Computed values

DFT-r2SCAN gives Cd5SSe3Te in R3m, #160 (+1.2% strain applied along the [11-20] axis) an E_strain of 0.573 meV/atom and an axial stress under uniaxial loading (tensile positive) of 0.519 GPa.